Calculated properties

Task: estimate the r2SCAN+rVV10 result for the etch step CH2F2(g) → CH2F (on 1 O) + F (on 2 In) (CH2F2 breaking its C-F bond) on bixbyite-structured In2O3 (111) surface without adsorbates (in-plane cell area of 1.78 nm²) (remark: not checked against measurements).
Answer: initial-state adsorption energy Ead (negative for binding) -0.74 eV and reaction energy ΔEr (product relative to isolated reactants) -2.26 eV

Task: estimate the rev-vdW-DF2 result for SiH2CH3 adsorbed on Si-terminated NbSi2(10-12) precovered with 16.9 Nb per nm² (1.53 nm² cell) (remark: the surface itself rearranges; the layer rearranges into a lower form than its reference; an adsorbed state may be short-lived; the layer is metastable).
Answer: net Bader charge of the adsorbate -0.90 e, change in work function due to adsorption -0.11 eV and wavenumber of the stiffest harmonic adsorbate mode 3021 cm^-1

Task: estimate the LC-ωPBE-D3(BJ)/SMD//B3LYP-D4 result for Si-N bond scission by aqueous NH3 in Si(NH2)3-NH2 (a model cluster for Si3N4) (3 additional explicit water molecules, 1 M etchant, associative mechanism) (remark: this method missed its lab check; in ωB97M-V/SMD it lies below a neighboring minimum, so is no barrier from that side).
Answer: relative Gibbs energy of TS4 (Si-N bond breaking, 25 °C, separated reactants set to zero) 53.3 kJ mol⁻¹

Task: estimate the DFT (r2SCAN) result for a Cd substitutional on Zr (Cd_{Zr}) in ZrB2 in No. 191 (remark: not checked against measurements; may not be converged with the cell's size).
Answer: solution energy of Cd relative to bulk Cd and bulk Zr 5.59 eV